Computed values

At the HSE06-D3(BJ)//r²SCAN+rVV10 level, tricarbonyl(trimethylenemethane)ruthenium adsorbed on GaN(0001) with 0.75 ML OH + 0.25 ML H2O on the surface Ga atoms (1.05 nm² surface unit cell) (remark: not checked against measurements; the polar slab has an unscreened field; the slab has a lower form) shows an adsorption energy for molecular (undissociated) adsorption, negative if favorable of -0.53 eV.
According to HSE06-D3(BJ)//r²SCAN+rVV10, tetrakis(dimethylamido)hafnium adsorbed on a full inhibitor layer of (dimethylamino)trimethylsilane (bound by SiMe3(NMe2) + H* → SiC3H9* + C2H7N; 2.8 per nm²) on hydroxyl-covered wurtzite ZnO(0001) (bridging OH coverage 5.6 nm⁻²) (1.44 nm² surface unit cell) (remark: not checked against measurements; the polar slab has an unscreened field) has an adsorption energy for molecular (undissociated) adsorption, negative if favorable of -0.61 eV.
At the rev-vdW-DF2//r²SCAN+rVV10 level, HfCl4 adsorbed on NH2- and H-passivated Si(100)-(2×1) with one of each on every dimer and the NH2 groups lined up on a single side of the row (1.18 nm² surface unit cell) (remark: not checked against measurements) shows an adsorption energy for molecular (undissociated) adsorption, negative if favorable of -1.60 eV.
At the r²SCAN+rVV10 level, tetrakis(dimethylamido)hafnium adsorbed on pristine Ir(111) (1.02 nm² surface unit cell) shows an adsorption energy for molecular (undissociated) adsorption, negative if favorable of -4.11 eV.
According to optB88-vdW//r²SCAN+rVV10, dimethylbis(methylcyclopentadienyl)hafnium adsorbed on a full inhibitor layer of butanethiol (bound by BuSH → C4H9S* + ½ H2; 6.1 per nm²) on pristine W(110) (1.48 nm² surface unit cell) (remark: not checked against measurements) has an adsorption energy for molecular (undissociated) adsorption, negative if favorable of -0.68 eV.
According to r²SCAN+rVV10, MoCl5 adsorbed on a full inhibitor layer of (dimethylamino)trimethylsilane (bound by SiMe3(NMe2) + H* → SiC3H9* + C2H7N; 2.3 per nm²) on rutile SnO2(110), hydroxylated (terminal OH: 4.7 nm⁻², bridging OH: 4.7 nm⁻²) (1.29 nm² surface unit cell) (remark: not checked against measurements; sensitive to the slab's thickness) has an adsorption energy for molecular (undissociated) adsorption, negative if favorable of -0.40 eV.
According to optB88-vdW//r²SCAN+rVV10, Mo(CO)6 adsorbed on a full inhibitor layer of octylphosphonic acid (bound by OctPO3H2 + NH2* → PC8H18O3* + NH3; 4.3 per nm²), less one molecule per cell, on amorphous Si3N4 with 4.3 NH2 and 4.3 NH per nm² (1.16 nm² cell) (remark: not checked against measurements; one patch of a glass that a learned potential made; the reference layer relaxed to a lower form; the slab has a lower form) has an adsorption energy for molecular (undissociated) adsorption, negative if favorable of -0.66 eV.
At the rev-vdW-DF2//r²SCAN+rVV10 level, TiCl4 adsorbed on a full inhibitor layer of (dimethylamino)trimethylsilane (bound by SiMe3(NMe2) + H* → SiC3H9* + C2H7N; 3.4 per nm²), less one molecule per cell, on a-TiO2 with an OH site density of 4.1 sites/nm² (1.46 nm² surface unit cell) (remark: not checked against measurements; includes a rearrangement of the surface; it binds more strongly between the inhibitors; one patch of a glass that a learned potential made) shows an adsorption energy for molecular (undissociated) adsorption, negative if favorable of -0.68 eV.